## TiNiGe (F-43m), in the unit cell of TiNiSn
GGA-PBEsol results
nearest-neighbor distance averaged over all atoms: 2.540 Å
⟨dNN⟩ (Ge site, 4-fold coordination): 2.540 Å

## B2 NiMn, [001], [110] shear strain component = +1.5%
GGA-PBEsol results
nearest-neighbor distance averaged over all atoms: 2.466 Å
distance from nickel to the closest atom in its first coordination shell: 2.466 Å
largest Ni–ligand distance in the first coordination shell: 2.501 Å

## Pb2TiSnO6 (Amm2), [010], [001] shear strain component = +3.6%
GGA-PBEsol results
remark: doubtful: the cells may differ in a second way, such as a distortion that only some of them made, so their differences needn't come from the stated change
nearest-neighbor distance averaged over all atoms: 2.047 Å
distance from oxygen to the closest atom in its first coordination shell: 1.800 Å
largest O–ligand distance in the first coordination shell: 2.280 Å

## LaPt2Si (R-3m), in the unit cell of LaNi2Si
GGA-PBEsol results
nearest-neighbor distance averaged over all atoms: 2.525 Å
⟨dNN⟩ (Pt site, 6-fold coordination): 2.555 Å

## TiNbO4 (Cmmm), [001], [010] shear strain component = +3.38%
GGA-PBEsol results
nearest-neighbor distance averaged over all atoms: 1.983 Å
distance from titanium to the closest atom in its first coordination shell: 1.971 Å
largest Ti–ligand distance in the first coordination shell: 1.990 Å

## WSSe, nanosheet, strained +1.6% along both in-plane axes
GGA-PBEsol results
nearest-neighbor distance averaged over all atoms: 2.454 Å
z_max − z_min of the atomic positions: 3.205 Å
distance from sulfur to the closest atom in its first coordination shell: 2.416 Å
largest S–ligand distance in the first coordination shell: 2.416 Å

## LaPb2TaO6 (C2/m), +3% biaxial strain in the (001) plane, other dimensions held
GGA-PBEsol results
nearest-neighbor distance averaged over all atoms: 2.155 Å
distance from oxygen to the closest atom in its first coordination shell: 1.984 Å
largest O–ligand distance in the first coordination shell: 2.044 Å

## In2B2N3As (Cm), on the lattice of In2B2N3P
GGA-PBE results
nearest-neighbor distance averaged over all atoms: 1.744 Å
⟨dNN⟩ (As site, 3-fold coordination): 2.115 Å

## Sn3C2Ge (P6_3mc), +3% biaxial (11-20) strain at constant perpendicular cell length
GGA-PBEsol results
nearest-neighbor distance averaged over all atoms: 2.297 Å
distance from germanium to the closest atom in its first coordination shell: 2.562 Å
largest Ge–ligand distance in the first coordination shell: 2.748 Å

## NiSnNb2O8 (C2/m), in the unit cell of NiSnV2O8
GGA-PBE results
nearest-neighbor distance averaged over all atoms: 1.869 Å
⟨dNN⟩ (Nb site, 4-fold coordination): 1.856 Å

## Au3InSn4 (P-3m1), -2.25% biaxial (11-20) strain at constant perpendicular cell length
GGA-PBEsol results
nearest-neighbor distance averaged over all atoms: 2.798 Å
distance from tin to the closest atom in its first coordination shell: 2.764 Å
largest Sn–ligand distance in the first coordination shell: 3.537 Å

## MoSeTe, nanosheet, strained +2% along both in-plane axes
GGA-PBEsol results
nearest-neighbor distance averaged over all atoms: 2.600 Å
z_max − z_min of the atomic positions: 3.423 Å
distance from tellurium to the closest atom in its first coordination shell: 2.707 Å
largest Te–ligand distance in the first coordination shell: 2.707 Å

## WP2 (Cmc21), +2.25% shear strain between [100] and [010]
GGA-PBEsol results
nearest-neighbor distance averaged over all atoms: 2.260 Å
distance from phosphorus to the closest atom in its first coordination shell: 2.160 Å
largest P–ligand distance in the first coordination shell: 2.160 Å

## Ba2CdB6O12 (R-3), on the lattice of Ba2MgB6O12
GGA-PBE results
nearest-neighbor distance averaged over all atoms: 1.535 Å
⟨dNN⟩ (Cd site, 6-fold coordination): 2.317 Å

## copper germanium telluride (Cu2GeTe3) (Imm2), +2% biaxial (100) strain at constant perpendicular cell length
GGA-PBEsol results
nearest-neighbor distance averaged over all atoms: 2.579 Å
distance from germanium to the closest atom in its first coordination shell: 2.655 Å
largest Ge–ligand distance in the first coordination shell: 2.733 Å

## Na2Ti2Sb2O (I4/mmm), +2.4% biaxial (001) strain at constant perpendicular cell length
GGA-PBE results
nearest-neighbor distance averaged over all atoms: 2.612 Å
distance from antimony to the closest atom in its first coordination shell: 2.922 Å
largest Sb–ligand distance in the first coordination shell: 3.612 Å

## Ti3MoN2 (Imm2), under uniaxial strain of +1.5% in the [010] direction, other dimensions fixed
r2SCAN meta-GGA results
nearest-neighbor distance averaged over all atoms: 2.023 Å
distance from nitrogen to the closest atom in its first coordination shell: 1.977 Å
largest N–ligand distance in the first coordination shell: 2.123 Å

## Ge2HfN4 (Pm), +4.5% biaxial (010) strain at constant perpendicular cell length
GGA-PBEsol results
nearest-neighbor distance averaged over all atoms: 1.928 Å
distance from nitrogen to the closest atom in its first coordination shell: 1.895 Å
largest N–ligand distance in the first coordination shell: 2.164 Å

## Ga4TeSeS2, nanosheet, strained +2% along both in-plane axes
r2SCAN meta-GGA results
nearest-neighbor distance averaged over all atoms: 2.448 Å
z_max − z_min of the atomic positions: 4.776 Å
distance from gallium to the closest atom in its first coordination shell: 2.408 Å
largest Ga–ligand distance in the first coordination shell: 2.637 Å

## Hf2ZrTiN4Br4, sheet, +0.75% biaxial strain in its plane
r2SCAN meta-GGA results
nearest-neighbor distance averaged over all atoms: 2.282 Å
z_max − z_min of the atomic positions: 5.769 Å
distance from nitrogen to the closest atom in its first coordination shell: 2.006 Å
largest N–ligand distance in the first coordination shell: 2.190 Å

## AgCuSn (I4/mmm), under uniaxial strain of +2.4% in the [110] direction, other dimensions fixed
GGA-PBE results
nearest-neighbor distance averaged over all atoms: 2.754 Å
distance from tin to the closest atom in its first coordination shell: 2.813 Å
largest Sn–ligand distance in the first coordination shell: 3.064 Å

## tantala (Ta2O5) (Pmm2), under uniaxial strain of -3.6% in the [010] direction, other dimensions fixed
GGA-PBEsol results
nearest-neighbor distance averaged over all atoms: 1.924 Å
distance from oxygen to the closest atom in its first coordination shell: 1.921 Å
largest O–ligand distance in the first coordination shell: 2.101 Å

## CoBrCl, nanosheet, strained +0.5% along both in-plane axes
GGA-PBEsol results
nearest-neighbor distance averaged over all atoms: 2.437 Å
z_max − z_min of the atomic positions: 2.972 Å
distance from chlorine to the closest atom in its first coordination shell: 2.386 Å
largest Cl–ligand distance in the first coordination shell: 2.405 Å

## Mo2Se3Te (Imm2), +1.5% biaxial (010) strain at constant perpendicular cell length
PBE+D3(BJ) results
nearest-neighbor distance averaged over all atoms: 2.570 Å
distance from selenium to the closest atom in its first coordination shell: 2.529 Å
largest Se–ligand distance in the first coordination shell: 2.553 Å